[r²SCAN+rVV10] fluorinated rutile GeO2(110), with 5.6 terminal F and 5.6 bridging F per nm², band of the skeletal bend at Ge bonded to two F and four O (mixed with the symmetric Ge-F stretch of F bonded to two Ge; 3 modes per cell), supercell cross-section 1.1 nm² (remark: such values missed their lab check in r2SCAN+rVV10): harmonic wavenumber of the band's lowest mode = 519 cm-1, harmonic wavenumber of the band's highest mode = 541 cm-1
[r²SCAN+rVV10] H–Si(110) (one Si–H bond per surface Si), band of the umbrella of CH3 bonded to Si (3 modes per cell) at the reacting site after the step Si-H* + SiMe3(NMe2) → Si-SiMe3* + HNMe2, supercell cross-section 1.3 nm² (remark: the product may have lower forms): harmonic wavenumber of the band's lowest mode = 1254 cm-1, harmonic wavenumber of the band's highest mode = 1266 cm-1, harmonic wavenumber (as seen by a field normal to the surface) = 1265 cm-1, harmonic wavenumber (as seen by a field parallel to the surface) = 1256 cm-1